{"formula": "Ru7Co", "sg": "P4/mmm", "case": "-0.8% uniaxial strain parallel to [001]", "xc": "PBEsol", "average volume per atom [Å³/atom]": 12.9}
{"formula": "Zr2TiGeO8", "sg": "Cm", "case": "(100) plane strained biaxially by +2%", "xc": "rigid-ion Morse (force field)", "average volume per atom [Å³/atom]": 13.7}
{"formula": "Sc2CaSnO6", "sg": "R3", "xc": "PBE", "average volume per atom [Å³/atom]": 12.8}
{"formula": "TaNbN2", "sg": "Pmm2", "xc": "PBE", "average volume per atom [Å³/atom]": 10.9}